Co3FeTi4 (Im-3m, #229) by PET-OMat-S (machine-learned potential) => volume 13 A^3/atom